Simulation summary

B diffusion along the Σ9 (114)[1-10] symmetric tilt grain boundary in fcc Rh by RPBE (remark: the same calculation in r2SCAN missed its lab check) → segregation energy relative to the most stable site in bulk Rh (negative = favourable) -0.52 eV
the aqueous cleavage of the V-O bond of VO(OH)2-OVO(OH)2 (a cluster model of V2O5) by HF2⁻, 3 further explicit waters, etchant at 1 mol/L, a path on which the metal first binds the new group by ωB97M-V/SMD//B3LYP-D4 (remark: this method missed its lab check; includes the metal's uptake of water; the metal may hold too few waters; forms with a further bridge, which can be much lower, were left out) → ΔEel(separated reactants → TS1, V–F formation + H transfer) -51.7 kJ/mol, Eel(INT2) − Eel(separated reactants) with the bond intact and a new non-H2O ligand on the metal -90.7 kJ/mol, ΔEel of the H-transfer transition state TS3 vs. separated reactants -68.5 kJ/mol
bond-breaking step CH3CH2OH* → CH3CHOH* + hydrogen adatom on iridium (111) with a preadsorbed PF3 density of 2.9 nm⁻², 1.03 nm² cell by rev-vdW-DF2 (remark: not checked against measurements) → reaction energy for separately adsorbed reactants and products -0.24 eV
fluorinated monoclinic HfO2(001), with 7.6 bridging F per nm², then modified (O replaced by 2 F: 0.9 per nm²), recoil ejection of HfF from the surface, kick along the outward normal to the group HfF as a whole with ligands that it shared with its neighbours, which has 5 Hf-O, 1 Hf-F and 1 F-Hf bonds to the surface and whose Hf lies 2.23 Å below the highest atom, 1.06 nm² cell at 0 K, one trajectory after a recoil of 27.05 eV, the departing fragment being the kicked atoms with any ligands that hung on them, less any that have broken away by r2SCAN molecular dynamics → Δz_frag at t = 217.55 fs 6.52 Å, Δz_frag at t = 243.5 fs 7.01 Å, Δz_frag at t = 268.82 fs 7.50 Å